* Mg4SnSe6 (space group Cc, #9), Al_Mg center, site 4a at 0 0.1 0, in the growth that favours it most: r2SCAN+rVV10 with HSE06 band edges defect formation energy ΔH_D,q (q = +1, E_F = E_V) -0.99 eV, defect formation energy ΔH_D,q (q = -1, E_F = E_V) 3.77 eV
* monoclinic GaAlO3(20-1) surface, Ga termination above O: r²SCAN surface formation energy 1.29 J/m^2